Calculated properties

According to DFT-HSE06, a (100)-oriented Ni₈Cu₃ surface (space group C2/m, no. 12) (film thickness 7.5 Å) has a density of states within about 0.2 eV of the Fermi level of 0.231 states/eV per atom, a spin polarisation near the Fermi level of -1.58 % and a largest spin moment on one atom of 1.123 μB.
According to DFT-r2SCAN, a (010)-oriented slab of NbMo₄ (thickness ≈ 9 Å, indexed as {110} in the underlying cubic cell, Re substituted for the outermost Mo) has a density of states within about 0.2 eV of the Fermi level of 0.809 states/eV per atom.
According to DFT-PBEsol, a (001)-oriented NbWMo₂C₂ surface (space group P2₁, no. 4) (film thickness 12.1 Å) has a density of states within about 0.2 eV of the Fermi level of 0.668 states/eV per atom.
According to DFT-r2SCAN, a (112̄0)-oriented Y₂PtTe surface (space group R3m, no. 160) (film thickness 8.3 Å) has a density of states within about 0.2 eV of the Fermi level of 0.362 states/eV per atom.
At the DFT-r2SCAN level, Ag₂CuInS₄ (space group I4̄, no. 82) shows a density of states within about 0.2 eV of the Fermi level of 0.736 states/eV per atom.
At the DFT-HSE06 level, a (110)-oriented slab of NbVMn₂ (~10 Å thick, outermost Mn replaced by Re) shows a density of states within about 0.2 eV of the Fermi level of 0.459 states/eV per atom.
According to DFT-r2SCAN, NbV₂Mo (space group P4/mmm, no. 123) has a density of states within about 0.2 eV of the Fermi level of 1.302 states/eV per atom and a mean Fermi velocity of 4.008 10⁵ m/s.
At the r2SCAN-L level, CaAuZn₃ (space group Cmcm, no. 63) shows a density of states within about 0.2 eV of the Fermi level of 0.432 states/eV per atom.
At the DFT-r2SCAN level, a (100)-oriented CuZn₂Al surface (space group I4/mmm, no. 139) (film thickness 7.5 Å) (remark: doubtful) shows a density of states within about 0.2 eV of the Fermi level of 0.435 states/eV per atom.
At the r2SCAN+D3(BJ)-ATM level, a (110)-oriented Sc₄ZrAg₅ surface (space group P4/mmm, no. 123) (film thickness 4.7 Å) shows a density of states within about 0.2 eV of the Fermi level of 1.375 states/eV per atom.
According to HISS, the (100) surface of Ti3TaW4 (space group Cmm2) (6.3 Å film) has a density of states within about 0.2 eV of the Fermi level of 0.746 states/eV per atom.
At the r2SCAN+SOC level, a (110)-oriented Ti₃WRu₂ surface (space group P4/mmm, no. 123) (film thickness 8.7 Å) shows a density of states within about 0.2 eV of the Fermi level of 0.965 states/eV per atom.
At the HSE12 level, a (100)-oriented YCo₂BGe surface (space group I4mm, no. 107) (film thickness 7.4 Å) shows a density of states within about 0.2 eV of the Fermi level of 0.264 states/eV per atom.
According to BLYP, a (001)-oriented Mg₆Pt₅Ag surface (space group P2/m, no. 10) (film thickness 6.8 Å) (remark: doubtful) has a density of states within about 0.2 eV of the Fermi level of 0.291 states/eV per atom.
According to DFT-r2SCAN, a (100)-oriented slab of CaRuCuSi₂ (~8 Å thick, outermost Ca replaced by Sr) has a density of states within about 0.2 eV of the Fermi level of 0.549 states/eV per atom.
At the r2SCAN+SOC level, a (100)-oriented LaHf₂Ir₂ surface (space group I4/mmm, no. 139) (film thickness 4.5 Å) shows a density of states within about 0.2 eV of the Fermi level of 1.001 states/eV per atom.
At the r2SCAN+SOC level, a (112̄0)-oriented Ta₆Nb surface (space group R3̄, no. 148) (film thickness 12.3 Å) shows a density of states within about 0.2 eV of the Fermi level of 1.352 states/eV per atom.
According to DFT-r2SCAN, a (100)-oriented Zr₂Al₃ surface (space group Fdd2, no. 43) (film thickness 4.8 Å) has a density of states within about 0.2 eV of the Fermi level of 0.862 states/eV per atom.
At the r2SCAN+rVV10 level, a (110)-oriented Ta₄Nb₅Rh surface (space group P4/mmm, no. 123) (film thickness 9.2 Å) shows a density of states within about 0.2 eV of the Fermi level of 1.073 states/eV per atom.
At the DFT (LDA) level, a (110)-oriented Mg₂NiAg surface (space group Fm3̄m, no. 225) (film thickness 6.7 Å) shows a density of states within about 0.2 eV of the Fermi level of 0.496 states/eV per atom.
According to r2SCAN+SOC, a (110)-oriented ScHfIr₂ surface (space group P4/mmm, no. 123) (film thickness 11.0 Å) has a density of states within about 0.2 eV of the Fermi level of 0.678 states/eV per atom.
According to DFT-HSE06, a (101̄0)-oriented Y₃CoAl₃Sn₂ surface (space group P6̄2m, no. 189) (film thickness 6.2 Å) (remark: doubtful) has a density of states within about 0.2 eV of the Fermi level of 0.416 states/eV per atom.
According to DFT-HSE06, a (112̄0)-oriented Sc₂SiSe surface (space group R3̄m, no. 166) (film thickness 11.3 Å) has a density of states within about 0.2 eV of the Fermi level of 0.181 states/eV per atom.
At the DFT-HSE06 level, the (10-10) surface of Mg2Ag3In (space group P-3m1) (12.2 Å film) shows a density of states within about 0.2 eV of the Fermi level of 0.249 states/eV per atom.
According to DFT-PBEsol, LaAlSi2 (space group P-3m1) has a density of states within about 0.2 eV of the Fermi level of 0.315 states/eV per atom.
According to DFT-HSE06, a (100)-oriented Pd₂NiAu₃Sn₆ surface (space group C2/m, no. 12) (film thickness 10.8 Å) has a density of states within about 0.2 eV of the Fermi level of 0.397 states/eV per atom.
According to DFT (LDA), a (110)-oriented Ru₃CoNiAl₅ surface (space group P4mm, no. 99) (film thickness 4.2 Å) has a density of states within about 0.2 eV of the Fermi level of 1.148 states/eV per atom, a spin polarisation near the Fermi level of -19.84 % and a largest spin moment on one atom of 0.872 μB.
According to MS-B86bl, Ag3AuSe2 (space group R32) has a density of states within about 0.2 eV of the Fermi level of 0.052 states/eV per atom.
At the DFT-HSE06 level, a (100)-oriented TaSn₂ surface (space group Fddd, no. 70) (film thickness 4.2 Å) shows a density of states within about 0.2 eV of the Fermi level of 0.648 states/eV per atom.
According to BEEF-vdW, the (100) surface of Sr2CuO2ClI (space group I4mm) (7.9 Å film) has a density of states within about 0.2 eV of the Fermi level of 0.234 states/eV per atom.
According to DFT-HSE06, a (101)-oriented slab of TaAu (thickness ≈ 8 Å, indexed as {221} in the underlying cubic cell, Hg substituted for the outermost Au) has a density of states within about 0.2 eV of the Fermi level of 0.481 states/eV per atom.
According to DFT-HSE06, a (100)-oriented CaRuB surface (space group P4/nmm, no. 129) (film thickness 9.9 Å) has a density of states within about 0.2 eV of the Fermi level of 0.378 states/eV per atom.